r2SCAN run on Ba2MnIr3O12 [R-3m], Mössbauer hyperfine parameters of 193Ir finished: quadrupole splitting (Ir) = -3.75 mm/s, field gradient Vzz (Ir) = -23.9 ×10²¹ V/m², field gradient's asymmetry (Ir) = 0.31
r2SCAN run on CuAuGe [P4/nmm], Mössbauer hyperfine parameters of 197Au finished: quadrupole splitting (Au) = -0.86 mm/s, field gradient Vzz (Au) = -8.10 ×10²¹ V/m², field gradient's asymmetry (Au) = 0.00
r2SCAN run on La2Pd4AuSb3 [P-4m2], Mössbauer hyperfine parameters of 197Au finished: quadrupole splitting (Au) = 1.69 mm/s, field gradient Vzz (Au) = 16.0 ×10²¹ V/m², field gradient's asymmetry (Au) = 0.00
r2SCAN+rVV10 run on Ba2AgAuAs2 [P-6m2], Mössbauer hyperfine parameters of 197Au finished: quadrupole splitting (Au) = 4.98 mm/s, field gradient Vzz (Au) = 46.9 ×10²¹ V/m², field gradient's asymmetry (Au) = 0.00
r2SCAN run on Y3Mg2Au3 [P63/mcm], Mössbauer hyperfine parameters of 197Au finished: quadrupole splitting (Au) = -0.97 mm/s, field gradient Vzz (Au) = -8.33 ×10²¹ V/m², field gradient's asymmetry (Au) = 0.77
r2SCAN+rVV10 run on AuGe2Se2 [C2/m], Mössbauer hyperfine parameters of 197Au finished: quadrupole splitting (Au) = -3.50 mm/s, field gradient Vzz (Au) = -33.0 ×10²¹ V/m², field gradient's asymmetry (Au) = 0.08
r2SCAN run on Gd2YMg3AuGa2 [Amm2], 197Au Mössbauer spectrum finished: quadrupole splitting (Au) = 0.49 mm/s, field gradient Vzz (Au) = 4.61 ×10²¹ V/m², field gradient's asymmetry (Au) = 0.16
r2SCAN run on AuV2O6 [P-1], Mössbauer hyperfine parameters of 197Au finished: quadrupole splitting (Au) = 0.93 mm/s, field gradient Vzz (Au) = 8.33 ×10²¹ V/m², field gradient's asymmetry (Au) = 0.57
r2SCAN run on PtAgAu [C2/m], Mössbauer hyperfine parameters of 197Au finished: quadrupole splitting (Au) = 0.28 mm/s, field gradient Vzz (Au) = 2.52 ×10²¹ V/m², field gradient's asymmetry (Au) = 0.44
r2SCAN+rVV10 run on Ti3IrS8 [R-3m], Mössbauer hyperfine parameters of 193Ir finished: quadrupole splitting (Ir) = -3.03 mm/s, field gradient Vzz (Ir) = -19.6 ×10²¹ V/m², field gradient's asymmetry (Ir) = 0.01
r2SCAN run on Ca2AuIn3 [Pmm2], Mössbauer hyperfine parameters of 197Au finished: quadrupole splitting (Au) = 4.11 mm/s, field gradient Vzz (Au) = 38.7 ×10²¹ V/m², field gradient's asymmetry (Au) = 0.09
r2SCAN run on CaAu4Sb [F-43m], Mössbauer hyperfine parameters of 197Au finished: quadrupole splitting (Au) = -2.80 mm/s, field gradient Vzz (Au) = -26.4 ×10²¹ V/m², field gradient's asymmetry (Au) = 0.00
r2SCAN run on NaLi2IrCl6 [R3], Mössbauer hyperfine parameters of 193Ir finished: quadrupole splitting (Ir) = 0.05 mm/s, field gradient Vzz (Ir) = 0.35 ×10²¹ V/m², field gradient's asymmetry (Ir) = 0.00
r2SCAN run on CaTi2Ir2 [I4/mmm], Mössbauer hyperfine parameters of 193Ir finished: quadrupole splitting (Ir) = -4.91 mm/s, field gradient Vzz (Ir) = -31.9 ×10²¹ V/m², field gradient's asymmetry (Ir) = 0.00
r2SCAN run on V5IrPt4 [P4/mmm], Mössbauer hyperfine parameters of 193Ir finished: quadrupole splitting (Ir) = 1.08 mm/s, field gradient Vzz (Ir) = 7.00 ×10²¹ V/m², field gradient's asymmetry (Ir) = 0.00
r2SCAN run on V6AuGa [C2/m], Mössbauer hyperfine parameters of 197Au finished: quadrupole splitting (Au) = 1.40 mm/s, field gradient Vzz (Au) = 13.2 ×10²¹ V/m², field gradient's asymmetry (Au) = 0.04
r2SCAN run on YAu2Si [Cmcm], 197Au Mössbauer spectrum finished: quadrupole splitting (Au) = -1.12 mm/s, field gradient Vzz (Au) = -9.31 ×10²¹ V/m², field gradient's asymmetry (Au) = 0.94
r2SCAN+rVV10 run on AuBiSb2 [C2/m], Mössbauer hyperfine parameters of 197Au finished: quadrupole splitting (Au) = -1.61 mm/s, field gradient Vzz (Au) = -14.7 ×10²¹ V/m², field gradient's asymmetry (Au) = 0.47
r2SCAN run on AuIrSe2 [R-3m], Mössbauer hyperfine parameters of 197Au finished: quadrupole splitting (Au) = -4.52 mm/s, field gradient Vzz (Au) = -42.6 ×10²¹ V/m², field gradient's asymmetry (Au) = 0.00
r2SCAN run on Pm3AuO6 [P-1], Mössbauer hyperfine parameters of 197Au finished: quadrupole splitting (Au) = 1.60 mm/s, field gradient Vzz (Au) = 14.6 ×10²¹ V/m², field gradient's asymmetry (Au) = 0.45
r2SCAN run on Ca2LaAu [Pnma], Mössbauer hyperfine parameters of 197Au finished: quadrupole splitting (Au) = 2.59 mm/s, field gradient Vzz (Au) = 21.7 ×10²¹ V/m², field gradient's asymmetry (Au) = 0.89
r2SCAN run on La5Ir2AuIn2 [P4/mbm], 193Ir Mössbauer spectrum finished: quadrupole splitting (Ir) = -4.93 mm/s, field gradient Vzz (Ir) = -31.6 ×10²¹ V/m², field gradient's asymmetry (Ir) = 0.26
r2SCAN+rVV10 run on RbKAu2Te2 [P-3m1], Mössbauer hyperfine parameters of 197Au finished: quadrupole splitting (Au) = 4.19 mm/s, field gradient Vzz (Au) = 39.5 ×10²¹ V/m², field gradient's asymmetry (Au) = 0.00
r2SCAN run on CaMg3Au4 [P4/mmm], Mössbauer hyperfine parameters of 197Au finished: quadrupole splitting (Au) = 0.52 mm/s, field gradient Vzz (Au) = 4.87 ×10²¹ V/m², field gradient's asymmetry (Au) = 0.21